* an O vacancy in amorphous In-Ga oxide (In:Ga = 3:1): r2SCAN meta-GGA (remark: a learned potential made the glass; not checked against measurements) σ(E$_{m}$,min) over sites, single vacancy hop, q = +2 0.22 eV
* hydrogen interstitial (H_i) in amorphous In-Ga oxide with In:Ga = 1:2: HISS (remark: a learned potential made the glass; not checked against measurements; in r2SCAN it would probably ionise first at some sites) std. dev. of the lowest single-hop energy barrier over sites, H migration among metal sites, charge state -1 0.42 eV
* interstitial H in amorphous In-Zn oxide (In:Zn = 1:5): HSE06 (relaxed in HSE06) (remark: a learned potential made the glass; not checked against measurements; only 9 of 24 sites gave a value; a larger cell would probably lower r2SCAN's barrier at most sites) standard deviation over sites of the lowest single-hop barrier, charge -1, from H on metal to a hydroxyl 0.21 eV
* two H trapped at one O vacancy in amorphous In–Ga–Zn–O with an In:Ga:Zn cation ratio of 2:1:2: HSE06 (relaxed in HSE06) (remark: a learned potential made the glass; not checked against measurements; a larger cell would probably lower r2SCAN's barrier at some sites) site-to-site standard deviation of the lowest single-hop barrier from two metal-bound H atoms to one metal-bound H and a hydroxyl group in charge state 0 0.35 eV, site-to-site spread (1σ) in the lowest elementary-step reaction barrier from two metal-coordinated H to H$_{2}$ at charge 0 0.40 eV
* oxygen vacancy (V_O) in amorphous indium gallium zinc oxide with In:Ga:Zn = 4:1:1: DD-PBE0 (remark: a learned potential made the glass; not checked against measurements) σ(E$_{m}$,min) over sites, single vacancy hop, q = +2 0.24 eV
* O vacancy capturing one H in amorphous In-Ga-O (In:Ga = 1:1): HSE06 hybrid DFT (remark: a learned potential made the glass; not checked against measurements; in r2SCAN it would probably ionise first at some sites) standard deviation over sites of the lowest single-hop barrier, charge +1, from H on metal to a hydroxyl 0.30 eV, std. dev. of the lowest single-hop energy barrier over sites, H migration among metal sites, charge state +1 0.76 eV
* an O vacancy in amorphous In-Zn oxide (In:Zn = 1:1): r2SCAN meta-GGA (remark: a learned potential made the glass; not checked against measurements) σ(E$_{m}$,min) over sites, single vacancy hop, q = +2 0.36 eV
* interstitial H in amorphous InGaZnO4 (cooled at 3 K/ps): DD-PBE0 (remark: a learned potential made the glass; not checked against measurements; in r2SCAN it would probably ionise first at some sites) std. dev. of the lowest single-hop energy barrier over sites, H migration among metal sites, charge state -1 0.36 eV
* two H trapped at one O vacancy in amorphous In–Ga–Zn–O with an In:Ga:Zn cation ratio of 2:1:3: HSE06 hybrid DFT (remark: a learned potential made the glass; not checked against measurements) std. dev. of the lowest single-hop energy barrier over sites, H migration among metal sites, charge state 0 0.60 eV
* an O vacancy in amorphous In-Ga-Zn oxide (In:Ga:Zn = 3:2:1): r2SCAN meta-GGA (remark: a learned potential made the glass; not checked against measurements) σ(E$_{m}$,min) over sites, single vacancy hop, q = +2 0.37 eV
* oxygen vacancy (V_O) in amorphous indium gallium zinc oxide with In:Ga:Zn = 4:2:3: DD-PBE0 (remark: a learned potential made the glass; not checked against measurements) σ(E$_{m}$,min) over sites, single vacancy hop, q = +2 0.33 eV
* V_O in a-Ga-Zn-O (Ga:Zn = 1:2): HISS (remark: a learned potential made the glass; not checked against measurements) σ(E$_{m}$,min) over sites, single vacancy hop, q = +2 0.40 eV
* hydrogen interstitial in a-Ga$_{2}$O$_{3}$: HISS (remark: a learned potential made the glass; not checked against measurements) inter-site standard deviation of the lowest single-step proton migration barrier between O atoms, charge +1 0.21 eV, standard deviation over sites of the lowest single-hop barrier, charge -1, from H on metal to a hydroxyl 0.46 eV
* V_O defect in amorphous In$_{2}$O$_{3}$: HISS (remark: a learned potential made the glass; not checked against measurements) σ(E$_{m}$,min) over sites, single vacancy hop, q = +2 0.35 eV
* two H trapped at one O vacancy in amorphous In–Ga–Zn–O with an In:Ga:Zn cation ratio of 1:3:2: HISS (remark: a learned potential made the glass; not checked against measurements) std. dev. of the lowest single-hop energy barrier over sites, H migration among metal sites, charge state 0 0.36 eV, site-to-site spread (1σ) in the lowest elementary-step reaction barrier from two metal-coordinated H to H$_{2}$ at charge 0 0.19 eV, site-to-site standard deviation of the lowest single-hop barrier from two metal-bound H atoms to one metal-bound H and a hydroxyl group in charge state 0 0.56 eV
* two H trapped at one O vacancy in amorphous In–Ga–Zn–O with an In:Ga:Zn cation ratio of 1:1:4: DD-PBE0 (remark: a learned potential made the glass; not checked against measurements; a larger cell would probably lower r2SCAN's barrier at some sites) site-to-site spread (1σ) in the lowest elementary-step reaction barrier from two metal-coordinated H to H$_{2}$ at charge 0 0.30 eV
* hydrogen interstitial defect in amorphous In-Ga-Zn oxide of metal composition In:Ga:Zn = 2:2:1: DD-PBE0 (remark: a learned potential made the glass; not checked against measurements) inter-site standard deviation of the lowest single-step proton migration barrier between O atoms, charge +1 0.21 eV
* an O vacancy holding two H in amorphous In-Zn oxide (In:Zn = 1:2): HISS (remark: a learned potential made the glass; not checked against measurements; a larger cell would probably lower r2SCAN's barrier at some sites) site-to-site spread (1σ) in the lowest elementary-step reaction barrier from two metal-coordinated H to H$_{2}$ at charge 0 0.30 eV, site-to-site standard deviation of the lowest single-hop barrier from two metal-bound H atoms to one metal-bound H and a hydroxyl group in charge state 0 0.38 eV
* interstitial H in amorphous In-Ga-Zn oxide (In:Ga:Zn = 1:4:1): HSE06 (relaxed in HSE06) (remark: a learned potential made the glass; not checked against measurements; in r2SCAN it would probably ionise first at some sites) std. dev. of the lowest single-hop energy barrier over sites, H migration among metal sites, charge state -1 0.39 eV
* an O vacancy in amorphous In-Ga oxide (In:Ga = 1:5): DD-PBE0 (remark: a learned potential made the glass; not checked against measurements) σ(E$_{m}$,min) over sites, single vacancy hop, q = +2 0.45 eV
* hydrogen interstitial defect in amorphous In-Ga-Zn oxide of metal composition In:Ga:Zn = 2:1:1: HSE06 hybrid DFT (remark: a learned potential made the glass; not checked against measurements) inter-site standard deviation of the lowest single-step proton migration barrier between O atoms, charge +1 0.28 eV
* an O vacancy in amorphous In-Ga-Zn oxide (In:Ga:Zn = 10:1:1): HISS (remark: a learned potential made the glass; not checked against measurements) σ(E$_{m}$,min) over sites, single vacancy hop, q = +2 0.31 eV
* hydrogen interstitial defect in amorphous In-Ga-Zn oxide of metal composition In:Ga:Zn = 2:3:1: HSE06 hybrid DFT (remark: a learned potential made the glass; not checked against measurements) inter-site standard deviation of the lowest single-step proton migration barrier between O atoms, charge +1 0.27 eV
* V_O containing one H in amorphous In_1Ga_3Zn_6O_x: DD-PBE0 (remark: a learned potential made the glass; not checked against measurements) standard deviation over sites of the lowest single-hop barrier, charge +1, from H on metal to a hydroxyl 0.33 eV, std. dev. of the lowest single-hop energy barrier over sites, H migration among metal sites, charge state +1 0.58 eV
* oxygen vacancy (V_O) in amorphous indium gallium zinc oxide with In:Ga:Zn = 3:1:1: HSE06 hybrid DFT (remark: a learned potential made the glass; not checked against measurements) σ(E$_{m}$,min) over sites, single vacancy hop, q = +2 0.32 eV
* V_O in a-Ga-Zn-O (Ga:Zn = 1:5): HSE06 (relaxed in HSE06) (remark: a learned potential made the glass; not checked against measurements; in r2SCAN it would probably ionise first at most sites; a larger cell would probably lower r2SCAN's barrier at most sites) σ(E$_{m}$,min) over sites, single vacancy hop, q = 0 0.59 eV
* hydrogen interstitial defect in amorphous In-Ga-Zn oxide of metal composition In:Ga:Zn = 3:1:2: r2SCAN meta-GGA (remark: a learned potential made the glass; not checked against measurements) inter-site standard deviation of the lowest single-step proton migration barrier between O atoms, charge +1 0.22 eV
* an O vacancy holding one H in amorphous Ga-Zn oxide (Ga:Zn = 1:1): HISS (remark: a learned potential made the glass; not checked against measurements) standard deviation over sites of the lowest single-hop barrier, charge +1, from H on metal to a hydroxyl 0.30 eV, std. dev. of the lowest single-hop energy barrier over sites, H migration among metal sites, charge state +1 0.91 eV
* oxygen vacancy (V_O) in amorphous indium gallium zinc oxide with In:Ga:Zn = 1:1:2: HSE06 hybrid DFT (remark: a learned potential made the glass; not checked against measurements) σ(E$_{m}$,min) over sites, single vacancy hop, q = +2 0.29 eV
* V_O containing one H in amorphous In_3Sn_1Zn_2O_x: HSE06 hybrid DFT (remark: a learned potential made the glass; not checked against measurements; in r2SCAN it would probably ionise first at some sites) standard deviation over sites of the lowest single-hop barrier, charge +1, from H on metal to a hydroxyl 0.57 eV, std. dev. of the lowest single-hop energy barrier over sites, H migration among metal sites, charge state +1 0.75 eV
* hydrogen interstitial (H_i) in amorphous In-Zn oxide with In:Zn = 2:1: r2SCAN meta-GGA (remark: a learned potential made the glass; not checked against measurements) inter-site standard deviation of the lowest single-step proton migration barrier between O atoms, charge +1 0.29 eV
* hydrogen interstitial defect in amorphous In-Ga-Zn oxide of metal composition In:Ga:Zn = 5:1:6: r2SCAN meta-GGA (remark: a learned potential made the glass; not checked against measurements) inter-site standard deviation of the lowest single-step proton migration barrier between O atoms, charge +1 0.26 eV